Calculated properties

Within rVV10, a free-standing 2D crystal of ZrSn2S6 [P-31m, No. 162] (thickness of 3 layers) (remark: doubtful: the cells may differ in a second way, such as a distortion that only some of them made, so their differences needn't come from the stated change) is found to have an electron affinity of 6.07 eV.
Within DFT (PBEsol), the neutral point defect Hf_{Mn} in HfNbMnCo [F-43m, No. 216] (32-atom supercell, elemental reference states) is found to have an E_f of 1.87 eV.